Simulation summary

When SiC (F-43m) is measured, the thermal conductivity is 490 W/(m K) (β (3C), single crystal, 300 K). Within HSE06, β-SiC (temperature: 300) is found to have a lattice contribution to the thermal conductivity at 300 K, maximum over all directions (Boltzmann transport, HSE06) of 529.98 W/m-K, a directionally averaged lattice thermal conductivity κ_L of the isotopically pure crystal at 300 K from the HSE06 phonon BTE of 624.58 W/m-K, a τ_4ph⁻¹/τ_tot⁻¹ for heat-carrying phonons at T = 300 K (HSE06, Boltzmann equation) of 1.4 %, a Λ_50 at 300 K (phonon BTE, HSE06) of 570.5 nm, a lattice thermal conductivity κ_a at 300 K (Boltzmann transport, HSE06 hybrid functional) of 529.98 W/m-K and a lattice thermal conductivity along the b axis at 300 K from the Boltzmann transport equation with HSE06 of 529.98 W/m-K. Within HSE06, LiZn4GaN4 (lithium zinc gallium nitride) in No. 5 is found to have a theoretical band gap E_g of 1.31 eV. Within strained cells' stresses (r2SCAN+rVV10), Si2Te3 in No. 15 is found to have a longitudinal modulus M passed to AMSET of 23 GPa. Sr3Ga2O6 (strontium gallium oxide) in No. 139 was studied in MPB, on r2SCAN with the gap of HSE06, where its min. wavelength for anomalous dispersion (negative β_2) in a waveguide equals 732 nm. Within r2SCAN, ZnBe7O8 (zinc beryllium oxide) in No. 5 is found to have a total magnetic moment per atom of 0.00 μ_B/atom. The (21-30) surface of Na6ZnO4 (sodium zinc oxide) in No. 186 was studied in r2SCAN, where its surface energy σ equals 0.63 J m⁻². Within PBEsol, the Ti-W-Mo-Re compound Ti2W3Mo5Re4 in No. 123 is found to have an incompressibility of 294 GPa. HfS3 (hafnium sulfide) in No. 11 was studied in G₀W₀@r2SCAN (with r2SCAN's spin-orbit coupling added), where its theoretical direct bandgap E_g,dir (G0W0 with SOC) equals 2.38 eV and its lowest direct bandgap relative to the fundamental bandgap (one-shot GW with spin-orbit interaction) equals 0.03 eV. LaCuO3 (lanthanum copper oxide) in No. 12 was studied in r2SCAN+U, where its G-modulus equals 51 GPa and its Young modulus equals 133 GPa. La8Mg2P3S6 in No. 166 was studied in r2SCAN+rVV10, where its total magnetic moment per atom equals 0.00 μ_B/atom. the Hf-Nb-Mo compound HfNb6Mo5 in No. 156 was studied in r2SCAN, where its mean atomic volume equals 17.1 A^3/atom. Within r2SCAN, the (331) surface of Ca-Tl-In compound Ca2TlIn in No. 225 (remark: perhaps lowered by a distortion) is found to have a surface energy σ of 0.71 J m⁻².